Simulation summary

Crystal	Space group	System	Method	Remark	A_iso(²⁹Si) [MHz]	²⁹Si anisotropic hyperfine parameter b (with A∥ = a + 2b) [MHz]
beta-Si3N4	P63/m	interstitial Fe, charge 0, spin 1, about S6 symmetry, nucleus: Si with 4 N at 1.73 to 1.74 Å, 4.53 Å from the atom with the most spin, mean of 6 alike	PBEsol on HSE06 geometries	the isotropic part lacks core polarization	0.91	-0.24